DFT results

the gas-phase ligand exchange TaBr5 + AlH3 → TaHBr4 + AlH2Br by ωB97M-V//ωB97X-D3(BJ) (remark: not checked against measurements) → relative enthalpy ΔH of the singlet TS in step 2 of 2 at 298 K (separated reactants as zero) -100.7 kJ/mol
gas-phase reaction WCl5 + Si(NH2)4 → W(NHSi(NH2)3)Cl4 + HCl, second reactant: a molecular model of an amino group; surface modeled: silicon nitride by r²SCAN-D4//ωB97X-D3(BJ) (ωB97X-V for some structures) (remark: not checked against measurements; another of the model's groups binds in the highest saddle, which may lie too low; a far lower saddle may exist; strong spin-orbit coupling is left out) → transition-state enthalpy at 298 K (relative to the separated reactants, doublet path, step 2 of 2) -49.0 kJ/mol